First-principles data

Q: What does HSE06 give for Tm2O2Se (P-3m1) (same cell size and shape as Tm2O2S)?
A: The net moment is 0.8 μB per atom.